Calculated properties

With DD-r2SCANH, we obtain for As2HgK2Na2 [No. 166] a calculated Eg (direct) of 1.908 eV.
Calculations on Ga2PdYZn [No. 119] with MACE-MPA-0 (machine-learned potential) yield a lowest zone-center optical phonon frequency (negative if imaginary) of 58.52 cm^-1.
With HSE12s, we obtain for AlGa2Pt2Zn2 [No. 166] a calculated band gap of 0.00 eV.
Calculations on Al4InPtY [No. 123] with HSE yield a calculated band gap of 0.00 eV.